With HSE06 on r²SCAN geometries, we obtain for an O atom (bonded to 1 In, 1 Ga and 2 Zn; 3.20 Å from the defect) at an O vacancy (charge 0; the missing O was bonded to 1 In, 1 Ga and 2 Zn; nearest metals Zn at 2.1 Å, Ga at 2.2 Å, In at 2.3 Å, Zn at 2.4 Å and Zn at 3.0 Å) in a-InGaZnO4 at a low density of 4.75 g/cm³ (remark: such values missed their lab check; a learned potential made the glass) a C_Q(¹⁷O) of 3.80 MHz.